| compound | system | functional | remark | initial-state O 1s binding energy relative to the average for oxygen in the defect-free film [eV] | initial-state O 1s core-level shift (CLS) from the same atom's binding energy in the pristine structure [eV] |
|---|---|---|---|---|---|
| non-crystalline InGaZnO4 formed by cooling at 270 kelvin per picosecond | O atom (bonded to 2 In and 1 Zn; 2.73 Å from the defect) at interstitial H (charge -1; as H on metal; nearest metals In at 1.8 Å, In at 2.8 Å, Zn at 3.1 Å, Ga at 3.1 Å and Zn at 3.3 Å) | r2SCAN | not checked against measurements; a learned potential made the glass; usually not the lowest form at this charge; without the cell's charged background, about 0.2 eV higher per unit of positive charge; with the core hole its sign may differ | -0.92 | -0.04 |
| amorphous multicomponent oxide with In, Ga and Zn cations in a mole ratio of 1:3:2 | O atom (bonded to 1 In, 2 Ga and 1 Zn; 3.58 Å from the defect) at an O vacancy holding one H (charge +1; as H on metal; the missing O was bonded to 3 Ga and 1 Zn; nearest metals Ga at 1.8 Å, Ga at 2.2 Å, Ga at 2.3 Å, Zn at 2.3 Å and Ga at 2.9 Å) | r2SCAN | not checked against measurements; a learned potential made the glass; without the cell's charged background, about 0.2 eV higher per unit of positive charge; with the core hole its sign may differ | -0.11 | 0.03 |